According to rev-vdW-DF2//r2SCAN+rVV10, the reaction RuO4 → RuO4* (between the inhibitors) at a full inhibitor layer of benzotriazole (bound by benzotriazole → C6H4N3* + ½ H2; 5.0 per nm²), less one molecule per cell, on pristine (100) surface of TiN (1.78 nm² cell) (remark: not checked against measurements; the adsorbed precursor is ionized, so this holds only at about one per cell; the top may be a constrained point on the way into the layer) has an activation barrier from the adsorbed state of 1.02 eV.
According to r2SCAN+rVV10, the reaction SnCl2(g) → SnCl2* (addition to dangling bonds; the Sn atom bridges the two sites) at the two atoms of one dimer (bare Si and bare Si) on otherwise H-covered Si(001)-2×1 (2.36 nm² cell) (remark: this method missed its lab check on barriers; no saddle was found; the barrier from the intact adsorbed state is unknown) has an activation barrier (from the start of the path) of 0.00 eV.
At the rev-vdW-DF2//r2SCAN+rVV10 level, the etch step (*Ge)GeF3 + HF(g) → *GeH + GeF4(g) (HF breaking the last Ge-Ge back bond; once the site has reacted with 2 HF) on Si0.5Ge0.5(100) 2×1 with a single H bonded to each dimer atom (1.22 nm² cell) (remark: r2SCAN+rVV10 missed its lab check on barriers; a lower path may exist; one random arrangement of the alloy) shows an activation energy from the adsorbed state of 2.08 eV, an energy of the TS referenced to the separated reactants of 1.69 eV and an ETS − E_products(ads) of 1.43 eV.
According to r2SCAN+rVV10, the reaction Hf(NMe2)4 → Hf(NMe2)3* + NMe2* (Hf(NMe2)4 = tetrakis(dimethylamido)hafnium) on clean C54-TiSi2(001) surface (1.57 nm² cell) (remark: this method missed its lab check on barriers; the slab has a lower form) has an activation barrier from the adsorbed state of 0.66 eV and a transition-state energy referenced to the reactants at infinite separation of -2.82 eV.
According to RPBE//r2SCAN+rVV10, the reaction N-H* + Hf(OtBu)4 → N-Hf(OtBu)3* + tBuOH (first ligand exchange) on β-Si3N4(0001) with 6.0 NH2 and 6.0 NH per nm² (1.50 nm² cell) (remark: r2SCAN+rVV10 missed its lab check on barriers) has an activation energy from the adsorbed state of 2.16 eV, an apparent barrier referenced to separated reactants of 3.06 eV, a barrier for the back reaction of the adsorbed products of 0.67 eV and an overall energy barrier including desorption (largest rise from any state to a later one) of 3.06 eV.
According to HSE06-D3(BJ)//r2SCAN+rVV10, the etch step CH3F(g) → CH3 (on 1 O) + F (on 1 Ti) (CH3F breaking its C-F bond) on clean anatase TiO2(001) (1.28 nm² cell) (remark: not checked against measurements; a higher saddle may lie on the way; the saddle covers only a later part of the step) has an activation energy from the adsorbed state of 1.41 eV and an energy of the TS referenced to the separated reactants of 0.66 eV.
According to r2SCAN on r2SCAN+rVV10 geometries, the reaction Ge-O + H2O → Ge-OH + H-O of one molecule with one Ge-O bond in a-GeO2 (at one 1.75 Å bond picked as typical, with the attacked Ge bonded to 4 O, and the leaving O to 2 Ge at an angle of 132° to the bond) (remark: barely checked against measurements; a learned potential made the glass; other bonds change too; probably about 0.2 eV too low, to judge by coupled cluster on molecules; the attacked bond doesn't fully break) has an activation energy Ea from the lowest-energy pre-reaction state at the bond of 1.33 eV.
According to HSE06-D3(BJ)//r2SCAN+rVV10, the reaction Te (adatom) + As (top layer) → Te (top layer) + As (adatom) (an adatom's exchange into the top layer) on clean (110)-oriented AlAs surface (1.36 nm² cell) (remark: not checked against measurements; a spin crossing wasn't calculated; its electronic state is in doubt) has an Ea of 1.15 eV and an Ea,rev of 1.16 eV.
According to r2SCAN+rVV10, the reaction O-Hf(NEtMe)2(OH)* + H2O → O-Hf(NEtMe)(OH)2* + HNEtMe (co-reactant's ligand exchange; following O-H* + Hf(NEtMe)4 → O-Hf(NEtMe)3* + HNEtMe and then O-Hf(NEtMe)3* + H2O → O-Hf(NEtMe)2(OH)* + HNEtMe; the grafted Hf is bonded to one O and one OH of the surface) on α-cristobalite SiO2(101) with 4.9 Q3 silanols (single Si-OH) per nm² (1.63 nm² cell) (remark: this method missed its lab check on barriers; a lower path may exist) has an activation energy from the adsorbed state of 0.47 eV, an apparent barrier referenced to separated reactants of -0.37 eV, a barrier for the back reaction of the adsorbed products of 0.81 eV and an overall energy barrier including desorption (largest rise from any state to a later one) of 0.84 eV.
According to rev-vdW-DF2//r2SCAN+rVV10, the reaction SiH2Cl2(g) → SiH2Cl* + Cl* (dissociative adsorption; SiH2Cl goes to the Si atom and Cl to the Sb atom) at the two atoms of one dimer (bare Si and bare Sb) on otherwise H-passivated Si(001)-2×1 surface (2.36 nm² cell) (remark: r2SCAN+rVV10 missed its lab check on barriers; other bonds change too; the surface rearranged as it relaxed) has an Ea (relative to the path's starting point) of 0.77 eV, an apparent barrier referenced to separated reactants of 0.42 eV, an Ea,rev of 0.55 eV and an energetic span of the reaction path (largest rise from any state to a later one) of 0.77 eV.
At the RPBE//r2SCAN+rVV10 level, the reaction OctPO3H2 → C8H18O3P* + H* (by C-H scission; OctPO3H2 = octylphosphonic acid) on bare Cu(111) (1.48 nm² cell) (remark: r2SCAN+rVV10 missed its lab check on barriers; crowded by its periodic images) shows an activation barrier from the adsorbed state of 2.03 eV and a transition-state energy referenced to the reactants at infinite separation of 2.56 eV.
According to RPBE//r2SCAN+rVV10, the etch step CHF3(g) → CHF2 (on 1 Si) + F (on 1 Si) (CHF3 breaking its C-F bond) on clean NiSi(010) (Pnma setting, b the shortest axis) (1.13 nm² cell) (remark: not checked against measurements; a structure isn't fully relaxed; the surface is metastable, as it has a lower form) has an activation energy from the adsorbed state of 0.99 eV, an energy of the TS referenced to the separated reactants of 1.15 eV, a reverse reaction barrier of 2.76 eV and an effective barrier, defined as the largest rise from any state to a later state of 1.15 eV.
At the RPBE//r2SCAN+rVV10 level, the reaction SiH2* → SiH* + H* (decomposition of an adsorbed fragment; the group's H moves to a surface Ge atom that is two bonds from its site) bridging the two atoms of one dimer (Ge and Ge) on otherwise clean Ge(001)-2×1 under +1.5% in-plane strain (2.64 nm² cell) (remark: r2SCAN+rVV10 missed its lab check on barriers) shows an Ea of 1.30 eV and an Ea,rev of 0.98 eV.
At the rev-vdW-DF2//r2SCAN+rVV10 level, the reaction OH* + PhSH → SPh* + H2O (PhSH = benzenethiol) on non-crystalline Al2O3 with 7.2 surface OH groups per square nanometer (1.11 nm² cell) (remark: r2SCAN+rVV10 missed its lab check on barriers; a lower path may exist; one patch of a glass that a learned potential made; the slab has a lower form) shows an activation barrier from the adsorbed state of 0.79 eV and a transition-state energy referenced to the reactants at infinite separation of -0.19 eV.
According to r2SCAN+rVV10, the reaction Si-H + HF → Si-F + H2 of one molecule with one Si-H bond in amorphous hydrogenated silicon carbonitride (a-SiCN:H) containing 21 at.% hydrogen (Si46N32C26H28 model) (at the bond with the lowest transition state found) (remark: barely checked against measurements; the glass is a bond-switching model; this glass's gap and easiest reactions may be those of defects; probably about 0.2 eV too low, to judge by coupled cluster on molecules; a higher saddle may lie on the way) has an activation energy Ea from the lowest-energy pre-reaction state at the bond of 0.71 eV.
According to PBE0-D3(BJ) on r2SCAN+rVV10 geometries, the reaction Si-Si + NH3 → Si-NH2 + H-Si of one molecule with one Si-Si bond in SiOₓ glass (x = 1.5, simulated as Si44O66) (at one 2.42 Å bond picked for a low transition state, with the attacked Si bonded to 2 O and 2 Si, and the leaving Si to 2 O and 2 Si at angles of 101°, 105° and 125° to the bond) (remark: barely checked against measurements; the glass is a bond-switching model; other bonds change too; probably about 0.2 eV too low, to judge by coupled cluster on molecules; includes the molecule's move from another atom, where it may react more easily; the search may have missed a lower form) has an activation energy Ea from the lowest-energy pre-reaction state at the bond of 2.10 eV.
According to rev-vdW-DF2//r2SCAN+rVV10, the reaction [C2H3O2]* + MoF6 → F* + [C2H3O2]MoF5* at a full inhibitor layer of acetic acid (bound by AcOH → C2H3O2* + ½ H2; 7.4 per nm²), less one molecule per cell, on clean W(110) (1.48 nm² cell) (remark: not checked against measurements; from a constrained structure, not a true saddle; its electronic state is in doubt; the adsorbed precursor is ionized, so this holds only at about one per cell) has an activation barrier from the adsorbed state of 3.16 eV.
At the rev-vdW-DF2//r2SCAN+rVV10 level, the reaction O-H* + Hf(NEtMe)4 → O-Hf(NEtMe)3* + HNEtMe (first ligand exchange) on hydroxylated wurtzite ZnO(10-10), with 3.0 terminal OH, 3.0 bridging OH and 3.0 H2O per nm² (1.34 nm² cell) (remark: r2SCAN+rVV10 missed its lab check on barriers; a barrierless path may exist) shows an activation energy from the adsorbed state of 0.02 eV, an apparent barrier referenced to separated reactants of -1.08 eV and a barrier for the back reaction of the adsorbed products of 0.19 eV.
At the r2SCAN+rVV10 level, the reaction NH3 → NH2* + H* (dissociative adsorption) on bare Mo(110) (1.12 nm² cell) (remark: this method missed its lab check on barriers) shows an activation energy from the adsorbed state of 0.77 eV, an apparent barrier referenced to separated reactants of -0.44 eV and an Ea,rev of 1.60 eV.
According to rev-vdW-DF2 on r2SCAN+rVV10 geometries, the reaction Si-H + CH3OH → Si-OCH3 + H2 of one molecule with one Si-H bond in amorphous hydrogenated silicon carbonitride (a-SiCN:H) containing 39 at.% hydrogen (Si36N22C28H54 model) (at the bond with the lowest transition state found) (remark: barely checked against measurements; the glass is a bond-switching model; probably about 0.2 eV too low, to judge by coupled cluster on molecules) has an activation energy Ea from the lowest-energy pre-reaction state at the bond of 1.45 eV.
According to rev-vdW-DF2//r2SCAN+rVV10, the reaction NH2* + H* → NH3(g) (recombinative desorption) at two neighbouring top atoms (Sc-NH2 and Ga-H) on H-passivated GaN(0001), except at the reaction site (H on three top atoms in four, 1.05 nm² cell) (remark: r2SCAN+rVV10 missed its lab check on barriers; the surface rearranged as it relaxed) has an Ea of 1.96 eV, a barrier for the back reaction of the adsorbed products of 0.64 eV and an overall energy barrier including desorption (largest rise from any state to a later one) of 2.75 eV.
According to PBE0-D3(BJ) on r2SCAN+rVV10 geometries, the reaction Si-F + H2O → Si-OH + HF of one molecule with one Si-F bond in fluorine-doped silicate glass (SiOF) with 7 at% F (Si36F8O68 supercell) (at the bond with the lowest transition state found) (remark: barely checked against measurements; the glass is a bond-switching model; probably about 0.2 eV too low, to judge by coupled cluster on molecules) has an activation energy Ea from the lowest-energy pre-reaction state at the bond of 0.40 eV.
At the rev-vdW-DF2//r2SCAN+rVV10 level, the reaction Cl* + H* → HCl (ligand's removal by adsorbed hydrogen; following HCl → Cl* + H*) on clean Ru(0001) (1.01 nm² cell) (remark: not checked against measurements) shows an Ea of 1.99 eV, a barrier for the back reaction of the adsorbed products of 0.00 eV and an overall energy barrier including desorption (largest rise from any state to a later one) of 2.34 eV.
At the ωB97M-V//r2SCAN+rVV10 level, the reaction O-H* + MoO2Br2 → O-MoO2Br* + HBr on amorphous HfO2 with 6.7 OH per nm² (1.19 nm² cell) (remark: r2SCAN+rVV10 missed its lab check on barriers; one patch of a glass that a learned potential made) shows an activation barrier from the adsorbed state of 1.07 eV and a transition-state energy referenced to the reactants at infinite separation of -0.98 eV.
At the r2SCAN+rVV10 level, the reaction NH2(g) + H* → NH3(g) (abstraction by a radical) at a surface Ga atom on GaN(0001) surface with hydrogen adatoms (H on three top atoms in four, 1.05 nm² cell) (remark: this method missed its lab check on barriers) shows an activation energy from the adsorbed state of 0.03 eV, an apparent barrier referenced to separated reactants of -1.75 eV, a barrier for the back reaction of the adsorbed products of 1.46 eV and an overall energy barrier including desorption (largest rise from any state to a later one) of 1.97 eV.
According to rev-vdW-DF2//r2SCAN+rVV10, the reaction PH3(g) → PH2* + H* (dissociative adsorption; PH2 goes to the Ga atom and H to the P atom) at the two atoms of one dimer (bare Ga and bare P) on clean GaP(001)-(2×4) with surface heterodimers (2.36 nm² cell) (remark: r2SCAN+rVV10 missed its lab check on barriers) has an activation energy from the adsorbed state of 0.93 eV, an apparent barrier referenced to separated reactants of 0.36 eV and an Ea,rev of 1.16 eV.
At the r2SCAN+rVV10 level, the reaction Mo(NtBu)2(NMe2)2 → Mo(NtBu)2(NMe2)* + NMe2* (with further changes of bonds; Mo(NtBu)2(NMe2)2 = bis(tert-butylimido)bis(dimethylamido)molybdenum) on Cu2O(100) with 5.6 bridging OH/nm² (model of native copper oxide) (1.43 nm² cell) (remark: this method missed its lab check on barriers; a lower path may exist) shows an activation barrier from the adsorbed state of 0.98 eV and a transition-state energy referenced to the reactants at infinite separation of -0.36 eV.
At the RPBE//r2SCAN+rVV10 level, the reaction SiH2Cl2(g) → SiHCl2* + H* (dissociative adsorption) at the two atoms of one dimer (bare Si and bare Si) on clean silicon (001) 2×1 surface with one tin atom just beneath the site (2.36 nm² cell) (remark: r2SCAN+rVV10 missed its lab check on barriers) shows an activation energy from the adsorbed state of 0.18 eV, an apparent barrier referenced to separated reactants of 0.37 eV, an Ea,rev of 1.92 eV and an energetic span of the reaction path (largest rise from any state to a later one) of 0.37 eV.
According to rev-vdW-DF2//r2SCAN+rVV10, the reaction Si2H6(g) → Si2H5* + H* (dissociative adsorption; Si2H5 goes to the Ga atom and H to the Si atom) at the two atoms of one dimer (bare Si and bare Ga) on bare silicon (001) wafer surface, 2×1 reconstructed (2.36 nm² cell) (remark: r2SCAN+rVV10 missed its lab check on barriers; one fragment hasn't reached its own site) has an activation energy from the adsorbed state of 0.42 eV, an apparent barrier referenced to separated reactants of -0.12 eV and an energetic span of the reaction path (largest rise from any state to a later one) of 0.42 eV.
At the rev-vdW-DF2 on r2SCAN+rVV10 geometries level, the reaction Si-C + HF → Si-F + H-C of one molecule with one Si-C bond in amorphous Si40O40N18C10H14 cell representing SiOCN with 11 at.% H (at the bond with the lowest transition state found) (remark: barely checked against measurements; the glass is a bond-switching model; probably about 0.2 eV too low, to judge by coupled cluster on molecules) shows an activation energy Ea from the lowest-energy pre-reaction state at the bond of 1.26 eV.